Simulation summary

We ran r²SCAN on orthorhombic intermetallic Au4Ag3(001) (Immm) (10.0 Å slab) and found that its theoretical band-gap energy is 0.00 eV.
We ran HSE06 on chalcopyrite MgSnSb2(110) (6.9 Å slab) and found that its ionization potential (IP) is 5.17 eV.
We ran r²SCAN on the (0001) surface of Ta2Mo5 (R-3m) (19.3 Å film) and found that its mean NN distance is 2.667 Å, its film thickness measured between the outermost atomic centers is 17.94 Å and its minimum interatomic distance is 2.491 Å.
When a Pb atom occupying a Ge lattice site in tetragonal BeGeSb2 (I-42d) (1 in every 10 substituted) is calculated with r²SCAN, the unit cell dimension a is 5.895 Å, the c is 11.86 Å, the average distance from the dopant site to its 4 nearest neighbors is 2.854 Å and the relative change in volume per atom is 1.510 %.